Calculations on the FeCoPtNi (112̄0) surface (space group R3m, No. 160) (t_film = 7.8 Å) with MACE-MPA-0 (machine-learned potential) yield a surface energy of 2.1 J/m². With HSE06, we obtain for the ordered PdGe₀.₅Si₀.₅ (110) surface (space group P4mm, No. 99) (t_film = 9.6 Å) (remark: doubtful: it includes the strain energy of another functional's geometry) a surface energy of 0.7 J/m². Calculations on the NaAgIn₂Te₄ (100) surface (space group I4̄2m, No. 121) (t_film = 12.8 Å) with PBEsol yield a surface energy of 0.5 J/m². Calculations on the SrNbO₃ (112̄0) surface (space group R3̄c, No. 167) (t_film = 8.5 Å) with HSE06 (remark: doubtful: it includes the strain energy of another functional's geometry) yield a surface energy of 1.3 J/m². With HSE06, we obtain for the AuAgIn (100) surface (space group I4mm, No. 107) (t_film = 10.7 Å) (remark: doubtful: it includes the strain energy of another functional's geometry) a surface energy of 0.7 J/m². With vdW-DF-C09, we obtain for the Ru₅Rh (101̄0) surface (space group R32, No. 155) (t_film = 4.0 Å) (remark: doubtful: it includes the strain energy of another functional's geometry) a surface energy of 3.8 J/m². With optB88-vdW, we obtain for the (001) surface of Ti2NbPd8 (space group C2/m) (12.0 Å film) (remark: doubtful: it includes the strain energy of another functional's geometry) a surface energy of 2.0 J/m². With r²SCAN+rVV10, we obtain for the RuNi₄Al₅ (101) surface (space group P4/mmm, No. 123) (t_film = 11.4 Å) a surface energy of 2.8 J/m². With r²SCAN+D3(BJ)-ATM, we obtain for the CaCuO₂ (110) surface (space group Cmmm, No. 65) (t_film = 13.5 Å) a surface energy of 1.5 J/m². Calculations on the V₄InC₂As (112̄0) surface (space group P6̄m2, No. 187) (t_film = 4.5 Å) with HSE06 (remark: doubtful: it includes the strain energy of another functional's geometry) yield a surface energy of 2.2 J/m². With HSE06, we obtain for the FeSi₂ (101) surface (space group P4/mmm, No. 123) (t_film = 11.9 Å) (remark: doubtful: it includes the strain energy of another functional's geometry) a surface energy of 1.7 J/m². With PBEsol, we obtain for the Y₃AgZn₂ (110) surface (space group P4/mmm, No. 123) (t_film = 10.0 Å) a surface energy of 1.2 J/m².